Mn3Fe8Si5 [No. 221] | r2SCAN meta-GGA | formation energy -0.21 eV/atom
CrSnSbO6 [P42nm] | r2SCAN+U | density 6.38 g/cm³ | energy above competing phases -4 meV/atom
Lu2ZnSe4 [No. 227] | r2SCAN meta-GGA | magnetic moment 0.00 μB/atom
Rb3ScV2O8 [No. 164] | r2SCAN meta-GGA | density 3.83 g/cm³ | energy above competing phases -26 meV/atom | cohesive energy 5.51 eV/atom